DFT results

* Si (Fd-3m), in shear on (111) along [11-2], other stresses relaxed: r²SCAN change in volume when sheared to 21% strain -1.5 %, change in volume when sheared to 24.5% strain -2.2 %, change in volume when sheared to 28% strain -2.9 %, change in volume when sheared to 31.5% strain -3.7 %, change in volume when sheared to 35% strain -4.7 %, change in volume when sheared to 38.5% strain -5.7 %
* Ta (Im-3m), isotropic in-plane tensile strain, (100) orientation, out-of-plane lattice spacing optimized: r²SCAN relative volume change at 15% biaxial strain 14.6 %, relative volume change at 15.2% biaxial strain 14.8 %, relative volume change at 15.5% biaxial strain 14.9 %, relative volume change at 15.8% biaxial strain 14.8 %, relative volume change at 16% biaxial strain 14.0 %
* C (P6_3/mmc), graphite-like structure, under pure shear stress on (0001) along [1-100]: r²SCAN+rVV10 (remark: past the peak, where the crystal may have given way) change in volume when sheared to 7% strain 0.3 %
* Ge (Fd-3m), [11-2] shear on (111) at fixed hydrostatic p = 4 GPa, other σ_ij relaxed, σ and ε taken with respect to the unsheared state at p: r²SCAN change in volume when sheared to 1.4% strain 0.0 %, change in volume when sheared to 3.5% strain 0.0 %, change in volume when sheared to 7% strain -0.1 %, change in volume when sheared to 10.5% strain -0.1 %, change in volume when sheared to 14% strain -0.3 %, change in volume when sheared to 17.5% strain -0.6 %
* GaAs (F-43m), strained along the (111) plane normal, no lateral cell relaxation: r²SCAN volumetric strain at a tensile strain of 1.2% 1.2 %, volumetric strain at a tensile strain of 3% 3.0 %, volumetric strain at a tensile strain of 6% 6.0 %, volumetric strain at a tensile strain of 9% 9.0 %, volumetric strain at a tensile strain of 12% 12.0 %
* MoSi2 (I4/mmm), C11b crystal, equal tensile stress in all directions: r²SCAN volumetric strain at 0.8% mean normal strain 2.4 %, volumetric strain at 2% mean normal strain 6.1 %, volumetric strain at 4% mean normal strain 12.5 %, volumetric strain at 6% mean normal strain 19.1 %, volumetric strain at 8% mean normal strain 26.0 %, volumetric strain at 10% mean normal strain 33.1 %
* AlN (P6_3mc), WZ phase, relaxed [2-1-10] tensile test, constant P = −2 GPa, σ and ε referenced to the hydrostatic state: r²SCAN volumetric strain at a tensile strain of 1% 0.5 %, volumetric strain at a tensile strain of 2.5% 1.3 %, volumetric strain at a tensile strain of 5% 2.4 %, volumetric strain at a tensile strain of 7.5% 3.3 %, volumetric strain at a tensile strain of 10% 4.2 %, volumetric strain at a tensile strain of 12.5% 4.6 %
* LiNbO3 (R3c), LiNbO3-type, (0001)[1-100] shear, other stress components relaxed: r²SCAN change in volume when sheared to 1.4% strain 0.0 %, change in volume when sheared to 3.5% strain 0.2 %, change in volume when sheared to 7% strain 0.7 %, change in volume when sheared to 10.5% strain 1.6 %, change in volume when sheared to 12.2% strain 2.3 %, change in volume when sheared to 14% strain 3.0 %
* InP (F-43m), under a constant hydrostatic pressure of 8 GPa, in tension along [111], other stresses relaxed, stress and strain counted from the hydrostatic state: r²SCAN volumetric strain at a tensile strain of 1% 0.4 %, volumetric strain at a tensile strain of 2.5% 1.0 %, volumetric strain at a tensile strain of 5% 2.0 %, volumetric strain at a tensile strain of 7.5% 3.1 %, volumetric strain at a tensile strain of 10% 4.2 %, volumetric strain at a tensile strain of 12.5% 5.5 %
* TaN (P-6m2), WC-type, (10-11)[-12-10] shear, other stress components relaxed: r²SCAN change in volume when sheared to 21% strain 3.4 %
* RuSi (Pm-3m), tensile loading in the [100] direction, uniaxial stress state: r²SCAN (remark: past the first instability in r2SCAN) volumetric strain at a tensile strain of 8.8% 4.5 %, volumetric strain at a tensile strain of 10% 4.9 %, volumetric strain at a tensile strain of 10.9% 5.1 %, volumetric strain at a tensile strain of 12.5% 5.3 %, volumetric strain at a tensile strain of 15% 5.5 %
* Cu (Fm-3m), strained along the (111) plane normal, no lateral cell relaxation: r²SCAN (remark: past the first instability in r2SCAN) volumetric strain at a tensile strain of 15.8% 15.7 %, volumetric strain at a tensile strain of 16.5% 16.5 %, volumetric strain at a tensile strain of 18% 18.0 %, volumetric strain at a tensile strain of 21% 21.0 %, volumetric strain at a tensile strain of 24% 24.0 %, volumetric strain at a tensile strain of 27% 27.0 %
* HfO2 (P2_1/c), baddeleyite-type, a < b < c setting, β = 100°, fully relaxed uniaxial tension in the [100] direction: r²SCAN volumetric strain at a tensile strain of 11.2% 5.1 %, volumetric strain at a tensile strain of 11.6% 5.2 %
* Mo (Im-3m), under (123)[11-1] shear, all other stress components relaxed: r²SCAN change in volume when sheared to 1.4% strain 0.0 %, change in volume when sheared to 3.5% strain 0.1 %, change in volume when sheared to 7% strain 0.2 %, change in volume when sheared to 10.5% strain 0.5 %, change in volume when sheared to 14% strain 0.9 %, change in volume when sheared to 17.5% strain 1.3 %
* W (Im-3m), strained along the (110) plane normal, no lateral cell relaxation: r²SCAN (remark: past the first instability in r2SCAN) volumetric strain at a tensile strain of 24% 24.0 %, volumetric strain at a tensile strain of 27% 27.0 %, volumetric strain at a tensile strain of 30% 30.0 %, volumetric strain at a tensile strain of 33% 33.0 %
* AlAs (F-43m), under (111)[1-10] shear, all other stress components relaxed: r²SCAN change in volume when sheared to 21% strain -1.5 %, change in volume when sheared to 24.5% strain -2.1 %, change in volume when sheared to 28% strain -2.9 %, change in volume when sheared to 31.5% strain -3.9 %, change in volume when sheared to 35% strain -5.0 %, change in volume when sheared to 38.5% strain -6.2 %
* Al2O3 (R-3c), corundum lattice, sheared along [01-1-1] on the (01-12) plane, remaining stresses kept at zero: r²SCAN change in volume when sheared to 1.4% strain 0.0 %, change in volume when sheared to 3.5% strain -0.1 %, change in volume when sheared to 7% strain -0.1 %, change in volume when sheared to 10.5% strain -0.1 %, change in volume when sheared to 14% strain -0.1 %, change in volume when sheared to 17.5% strain 0.0 %
* Si3N4 (P6_3/m), structure type: β-Si3N4, uniaxial loading ⊥ (0001), zero lateral strain: r²SCAN volumetric strain at a tensile strain of 18% 18.0 %, volumetric strain at a tensile strain of 21% 21.0 %, volumetric strain at a tensile strain of 24% 24.0 %, volumetric strain at a tensile strain of 27% 27.0 %, volumetric strain at a tensile strain of 30% 30.0 %, volumetric strain at a tensile strain of 33% 33.0 %
* Ru (P63/mmc), in tension along [10-11], other stresses relaxed: r²SCAN volumetric strain at a tensile strain of 10.6% 4.7 %, volumetric strain at a tensile strain of 11.2% 4.5 %, volumetric strain at a tensile strain of 12.5% -1.5 %
* ZrB2 (P6/mmm), AlB2-type, (10-11)[-12-10] shear, other stress components relaxed: r²SCAN change in volume when sheared to 21% strain 4.0 %, change in volume when sheared to 24.5% strain 5.4 %, change in volume when sheared to 26.9% strain 6.4 %, change in volume when sheared to 28% strain 6.6 %, change in volume when sheared to 28.9% strain 6.7 %, change in volume when sheared to 29.3% strain 6.8 %
* WSi2 (I4/mmm), C11b structure, in shear on (001) along [110], other stresses relaxed: r²SCAN change in volume when sheared to 1.4% strain 0.0 %, change in volume when sheared to 3.5% strain 0.1 %, change in volume when sheared to 7% strain 0.4 %, change in volume when sheared to 10.5% strain 0.8 %, change in volume when sheared to 14% strain 1.4 %, change in volume when sheared to 17.5% strain 2.2 %
* Al (Fm-3m), in compression along [110], other stresses relaxed: r²SCAN (remark: past the first instability in r2SCAN) (V − V_0)/V_0 at 14% strain in compression -5.9 %, (V − V_0)/V_0 at 16% strain in compression -6.7 %, (V − V_0)/V_0 at 18% strain in compression -7.4 %, (V − V_0)/V_0 at 20% strain in compression -8.0 %, (V − V_0)/V_0 at 22% strain in compression -8.6 %, (V − V_0)/V_0 at 24% strain in compression -9.1 %
* NiAl (Pm-3m), under a constant hydrostatic tension of 2 GPa, in tension along [111], other stresses relaxed, stress and strain counted from the hydrostatic state: r²SCAN (remark: past the first instability in r2SCAN) volumetric strain at a tensile strain of 12.5% 7.3 %, volumetric strain at a tensile strain of 15% 8.6 %, volumetric strain at a tensile strain of 17.5% 9.8 %, volumetric strain at a tensile strain of 20% 11.1 %, volumetric strain at a tensile strain of 22.5% 12.3 %, volumetric strain at a tensile strain of 25% 13.6 %
* Rh (Fm-3m), strained along the (100) plane normal, no lateral cell relaxation: r²SCAN (remark: run without spin, though a magnetic state lies lower at the highest stress; past the first instability in r2SCAN) volumetric strain at a tensile strain of 12% 12.0 %, volumetric strain at a tensile strain of 15% 15.0 %, volumetric strain at a tensile strain of 18% 18.0 %, volumetric strain at a tensile strain of 21% 21.0 %, volumetric strain at a tensile strain of 24% 24.0 %, volumetric strain at a tensile strain of 27% 27.0 %